Simulation summary

* monoclinic Sm₃NbO₇ in No. 14: r2SCAN meta-GGA theoretical density 6.73 g/cm³, E_hull (compound itself excluded from the hull) 51 meV atom⁻¹
* orthorhombic BaCaCdSb₂ in No. 36: r²SCAN+rVV10 theoretical density 5.40 g/cm³, E_coh 3.34 eV per atom
* triclinic Fe₄Sb₂O(CO₂)₂F₂₀ in No. 1: r²SCAN+U+rVV10 theoretical density 3.51 g/cm³, E_hull (compound itself excluded from the hull) 39 meV atom⁻¹
* triclinic Rb₇Th₂Se₈ in No. 2: r2SCAN meta-GGA theoretical density 4.24 g/cm³, E_hull (compound itself excluded from the hull) 45 meV atom⁻¹, E_coh 3.80 eV per atom
* orthorhombic NaAlAs₄ in No. 62: r²SCAN+rVV10 theoretical density 4.15 g/cm³, E_hull (compound itself excluded from the hull) 30 meV atom⁻¹, E_coh 3.21 eV per atom
* trigonal BaMgPd₂O₆ in No. 162: r2SCAN meta-GGA theoretical density 5.35 g/cm³, E_hull (compound itself excluded from the hull) 17 meV atom⁻¹, E_coh 4.47 eV per atom
* tetragonal BeSiP₂ in No. 122: r2SCAN meta-GGA theoretical density 2.46 g/cm³, E_hull (compound itself excluded from the hull) -153 meV atom⁻¹, E_coh 4.26 eV per atom
* Pd4Be3Si in R3: r2SCAN meta-GGA theoretical density 8.25 g/cm³, E_coh 4.56 eV per atom, DOS at the Fermi level 0.332 per eV per atom
* rhombohedral Y₂Cu₃Zn₁₄ in No. 166: r2SCAN meta-GGA theoretical density 7.48 g/cm³, E_hull (compound itself excluded from the hull) -11 meV atom⁻¹, E_coh 2.43 eV per atom, DOS at the Fermi level 0.34 per eV per atom
* trigonal AuInBiAs in No. 164: optB86b-vdW theoretical density 7.25 g/cm³, E_hull (compound itself excluded from the hull) 347 meV atom⁻¹, DOS at the Fermi level 0.25 per eV per atom
* monoclinic Ca₂InTeO₆ in No. 14: r2SCAN meta-GGA theoretical density 5.36 g/cm³, E_coh 4.75 eV per atom, DOS at the Fermi level 0.19 per eV per atom
* Ir2B in P63/mmc: GGA-PBEsol theoretical density 18.73 g/cm³, E_hull (compound itself excluded from the hull) 23 meV atom⁻¹, DOS at the Fermi level 0.56 per eV per atom